Computed values

Within PET-OMat-S (machine-learned potential), tetragonal Ti$_{2}$CrIr$_{2}$NiAl$_{2}$ (No. 115) is found to have a lowest optical phonon at the zone centre (negative if imaginary) of 109.0 cm⁻¹.
monoclinic Fe$_{2}$Au$_{6}$Ag (No. 12) was studied in MACE-MPA-0 (machine-learned potential), where its lowest optical phonon at the zone centre (negative if imaginary) equals 44.87 cm⁻¹.
Within MACE-MPA-0 (machine-learned potential), Hf2FeN (R3m) is found to have a lowest optical phonon at the zone centre (negative if imaginary) of 76.78 cm⁻¹.
orthorhombic RuSb$_{4}$ (No. 20) was studied in DFT-LDA, where its lowest optical phonon at the zone centre (negative if imaginary) equals 62.56 cm⁻¹.
Within MACE-MPA-0 (machine-learned potential), tetragonal MgMnFe$_{2}$N (No. 123) is found to have a lowest optical phonon at the zone centre (negative if imaginary) of 110.7 cm⁻¹.
TaNb2Mo3 (P2/m) was studied in PET-MAD-S 1.6 (machine-learned potential), where its lowest optical phonon at the zone centre (negative if imaginary) equals 95.58 cm⁻¹.
Within PET-MAD-S 1.6 (machine-learned potential), tetragonal HfPd$_{9}$Ga$_{2}$ (No. 123) is found to have a lowest optical phonon at the zone centre (negative if imaginary) of 59.83 cm⁻¹.
Ba2SbGeAs (P21/m) was studied in PET-OMat-S (machine-learned potential), where its lowest optical phonon at the zone centre (negative if imaginary) equals 39.17 cm⁻¹.
Within MACE-MPA-0 (machine-learned potential), Ba3Lu2O6 (I4/mmm) is found to have a lowest optical phonon at the zone centre (negative if imaginary) of 47.06 cm⁻¹.
tetragonal ZrTi$_{4}$Co (No. 123) was studied in SevenNet-l3i5 (machine-learned potential), where its lowest optical phonon at the zone centre (negative if imaginary) equals 61.54 cm⁻¹.
Within rVV10, triclinic C$_{5}$H$_{5}$NSe$_{3}$ (No. 2) is found to have a lowest optical phonon at the zone centre (negative if imaginary) of 25.68 cm⁻¹.
Within PET-OMat-S+D3(BJ) (machine-learned potential), triclinic C$_{17}$Fe$_{5}$PtO$_{16}$ (No. 2) is found to have a lowest optical phonon at the zone centre (negative if imaginary) of 16.64 cm⁻¹.
cubic MnRu$_{2}$Zn (No. 225) was studied in MACE-MPA-0 (machine-learned potential) (remark: not the ground state), where its lowest optical phonon at the zone centre (negative if imaginary) equals 163.5 cm⁻¹.
tetragonal In$_{3}$B$_{2}$Sb$_{5}$ (No. 119) was studied in PET-OMat-S (machine-learned potential), where its lowest optical phonon at the zone centre (negative if imaginary) equals 27.32 cm⁻¹.
Pt3Ni5 (I-4m2) was studied in DFT (PBEsol), where its lowest optical phonon at the zone centre (negative if imaginary) equals 96.51 cm⁻¹.
orthorhombic CdMnSSe (No. 25) was studied in DFT (PBEsol), where its lowest optical phonon at the zone centre (negative if imaginary) equals 39.04 cm⁻¹.
Within r2SCAN meta-GGA, rhombohedral Ta$_{3}$In$_{2}$Te$_{6}$ (No. 155) is found to have a lowest optical phonon at the zone centre (negative if imaginary) of 25.90 cm⁻¹.
orthorhombic Ga$_{4}$AlInN$_{6}$ (No. 65) was studied in GFN1-xTB (tight binding), where its lowest optical phonon at the zone centre (negative if imaginary) equals 55.28 cm⁻¹.
rhombohedral Hg1 K1 N3 O6 (R3, no. 146) was studied in vdW-DF-cx, where its lowest optical phonon at the zone centre (negative if imaginary) equals 69.65 cm⁻¹.
Within DFT (PBEsol), Li9BiSb2 (Immm) (+0.75% biaxial strain in the (001) plane) is found to have a lowest optical phonon at the zone centre (negative if imaginary) of 40.67 cm⁻¹.
Within EAM (force field), trigonal WMo$_{4}$Ni (No. 156) is found to have a lowest optical phonon at the zone centre (negative if imaginary) of 44.09 cm⁻¹.
Within DFT (PBEsol), orthorhombic TaIr (No. 63) is found to have a lowest optical phonon at the zone centre (negative if imaginary) of 101.0 cm⁻¹.
orthorhombic Hg$_{3}$ZnSe$_{3}$Te (No. 25) was studied in r2SCAN meta-GGA, where its lowest optical phonon at the zone centre (negative if imaginary) equals 15.41 cm⁻¹.
Within PET-OMat-S (machine-learned potential), MoSn2O6 (P42/mnm) is found to have a lowest optical phonon at the zone centre (negative if imaginary) of 90.89 cm⁻¹.
monoclinic FeCo$_{2}$Ni (No. 10) was studied in DFT-LDA, where its lowest optical phonon at the zone centre (negative if imaginary) equals 140.8 cm⁻¹.
Within MACE-MPA-0 (machine-learned potential), tetragonal NpCuAsO (No. 129) is found to have a lowest optical phonon at the zone centre (negative if imaginary) of 71.23 cm⁻¹.
Within DFT (PBEsol), trigonal divanadium carbide (V$_{2}$C) (No. 164) is found to have a lowest optical phonon at the zone centre (negative if imaginary) of 222.1 cm⁻¹.
hexagonal iron diboride (FeB$_{2}$) (No. 191) was studied in DFT (PBEsol), where its lowest optical phonon at the zone centre (negative if imaginary) equals 301.5 cm⁻¹.
Within r2SCAN+rVV10, monoclinic CaSnCl$_{4}$ (No. 12) is found to have a lowest optical phonon at the zone centre (negative if imaginary) of 27.99 cm⁻¹.
Within DFT (PBEsol), tetragonal BaPd$_{2}$Si$_{2}$ (No. 129) is found to have a lowest optical phonon at the zone centre (negative if imaginary) of 77.88 cm⁻¹.
cubic NbRhCoCu (No. 216) was studied in MACE-MPA-0 (machine-learned potential), where its lowest optical phonon at the zone centre (negative if imaginary) equals 180.0 cm⁻¹.
tetragonal GeSi$_{2}$C$_{2}$Sn (No. 119) was studied in PET-OMat-S (machine-learned potential), where its lowest optical phonon at the zone centre (negative if imaginary) equals 129.1 cm⁻¹.